Calculated properties

With RPBE on r2SCAN geometries, we obtain for vacancy-assisted Sb migration in Ru2Al3 (I4/mmm, #139) (Al sublattice, paired with V_Al, rich limits at the elemental references or the onset of spontaneous vacancy formation, other compounds not considered) (remark: the same calculation in r2SCAN missed its lab check; an upper bound; diffusion in real samples may be far faster) a Q with thermal equilibrium vacancies (Ru-rich limit) of 2.63 eV and a Q with thermal equilibrium vacancies (Al-rich limit) of 3.75 eV.

With RPBE on r2SCAN geometries, we obtain for vacancy-assisted Ge migration in vanadium(III) nitride (VN) (P-6m2, #187) (N sublattice, paired with V_N, rich limits at the elemental references or the onset of spontaneous vacancy formation, other compounds not considered) (remark: the same calculation in r2SCAN missed its lab check; a structure wasn't relaxed in its final electronic state; diffusion in real samples may be far faster) a Q with thermal equilibrium vacancies (V-rich limit) of 3.93 eV and a Q with thermal equilibrium vacancies (N-rich limit) of 5.88 eV.